Computed values

A surface Hf atom (bonded to 3 O and 3 F, and to F of the adsorbate; 2.7 Å below the adsorbate-free surface's top heavy atom) beside intact adsorbed HF on a-HfO2 with F coverage of 6.7 nm⁻² (surface concentration Γ = 0.84 nm⁻²) was studied in PBEsol ΔSCF on r2SCAN+rVV10 geometries (remark: its lab check passed, but had no case like this; one small patch, and a learned potential made the glass; the surface is metastable, as it has a lower form; its calibration, in a metal, may not carry over; at best metastable, as a reacted form is lower; a bond of the surface opens; less sure for a transition metal in a compound), where its core-level Hf 4f7/2 binding energy (from the vacuum level of the adsorbate-free surface, calibrated to one measured line) equals 22.31 eV.